Calculated properties

We ran r²SCAN on Ru5AuAl6 in Immm, #71 and found that its interband ε2 (3 eV) is 11 and its interband ε2 (5 eV) is 6.2.
We ran r2SCAN+rVV10 on C10H8N6O7 in P-1, #2 and found that its theoretical band gap is 1.97 eV.
When Cu6TiGeS8 in F-43m, #216 is calculated with r²SCAN, the nearest neighbours (Cu–S) is 2.27 Å, the nearest neighbours (Ge–S) is 2.27 Å and the nearest neighbours (Ti–S) is 2.29 Å.
When Ta2V4Si3C3 in C2/c, #15 is calculated with r²SCAN, the energy of formation is -0.58 eV per atom.
We ran r²SCAN on Na2PuSnS4 in P2/m, #10 and found that its nearest neighbours (Sn–S) is 2.74 Å, its nearest neighbours (Pu–S) is 2.77 Å and its nearest neighbours (Na–S) is 2.92 Å.
We ran r²SCAN on KNa2TlF6 in R3, #146 and found that its hole mass (in the ab plane) is 37 m_e and its hole mass (along c) is 48 m_e.
We ran r²SCAN on BaAlOsO6 in P312, #149 and found that its net moment is 0.00 μB per atom.
When K4TlPu3O12 in I4/m, #87 is calculated with r2SCAN+U, the mean Bader charge (K) is 0.87 e, the mean Bader charge (Tl) is 0.88 e, the mean Bader charge (Pu) is 2.71 e and the mean Bader charge (O) is -1.04 e.